First-principles data

With one-shot HSE06 on r2SCAN+rVV10 orbitals and geometries, we obtain for a free-standing (110) slab of monoclinic (P21/c) Hf0.5Zr0.5O2 with 12 cation layers (alternating Hf/Zr atomic layers, clean surfaces) (remark: not checked against measurements) a surface energy per unit area (mean of both faces) of 1.45 J/m2, a relative energy with the bulk monoclinic (P21/c) phase set to zero of 287.3 meV per cation and an energy of the parent bulk crystal relative to the bulk monoclinic (P21/c) phase of 0.1 meV per cation.

With r2SCAN on r2SCAN+rVV10 geometries, we obtain for a free-standing (111) slab of monoclinic (P21/c) ZrO2 with 5 cation layers (1 HF(ads) per side per cell, cell area 49 Å²) (remark: not checked against measurements) a surface energy per unit area (mean of both faces, relative to the crystal and free HF at 0 K) of 0.64 J/m2, an energy with respect to the bulk monoclinic (P21/c) phase and isolated HF at 0 K of 196.2 meV per cation and a ΔE_ads per HF vs. the bare slab (exothermic if negative) of -2.172 eV.

Calculations on a free-standing (011) film of 8 cation layers cut from monoclinic (P21/c) HfO2 (with 1 HF taken up on each face per 37 Å² cell) with LDA on r2SCAN+rVV10 geometries (remark: not checked against measurements) yield a surface energy per unit area (mean of both faces, relative to the crystal and free HF at 0 K) of 0.53 J/m2, an energy with respect to the bulk monoclinic (P21/c) phase and isolated HF at 0 K of 154.0 meV per cation and a ΔE_ads per HF vs. the bare slab (exothermic if negative) of -3.030 eV.

Calculations on the 4-cation-layer free-standing (0001) slab of hexagonal wurtzite ZnO (P63mc) (2×2 cell, with 1 × (O²⁻ added on the positive face and O²⁻ taken off on the negative face) per 36 Å² cell) with PBEsol on r2SCAN+rVV10 geometries (remark: not checked against measurements) yield a surface energy per unit area (mean of both faces) of 1.45 J/m2, a total energy minus that of bulk wurtzite (B4, P63mc) of 408.5 meV per cation and a ΔE_vac (P+ surface minus P− surface) of -0.12 eV.